Simulation summary

MS0 predicts that GeMg2O6Si (space group P21/c, No. 14) (remark: doubtful: it includes the strain energy of another functional's geometry) has an E_f of -2.50 eV atom⁻¹. optB88-vdW gives PdRh2Ru (space group P4/mmm, No. 123) (remark: doubtful: it includes the strain energy of another functional's geometry) an E_f of 0.03 eV atom⁻¹. r²SCAN gives AsB4Ga2In2P7 (space group P1, No. 1) (remark: doubtful: it includes the strain energy of another functional's geometry) an E_f of -0.20 eV atom⁻¹. MACE-MPA-0+D3(BJ) (machine-learned potential) gives Ga2Li2SeTe3 (space group C2, No. 5) an E_f of -0.67 eV atom⁻¹. PET-OMAD-S (machine-learned potential) predicts that Ba8Cu3Au3Zn2 (space group Fmm2) has an E_f of -0.25 eV atom⁻¹. r²SCAN gives SSe2TeZn4 (space group Pm, No. 6) an E_f of -0.77 eV atom⁻¹. optB86b-vdW gives InCrBF6 (space group P1) (remark: doubtful: it includes the strain energy of another functional's geometry) an E_f of -2.40 eV atom⁻¹. r2SCAN+rVV10 gives Al4CuNi2 (space group R3m, No. 160) an E_f of -0.18 eV atom⁻¹.